| Crystal | Space group | Method | Spectral width of the hyperbolic regime [eV] | Mean imaginary part of the interband dielectric function from 800 to 2500 nm |
|---|---|---|---|---|
| Hf₃SnN₂ | P6₃/mmc | r²SCAN | 0.00 | 38 |
| In₂Bi | P6₃/mmc | r2SCAN+rVV10 | 0.00 | 76 |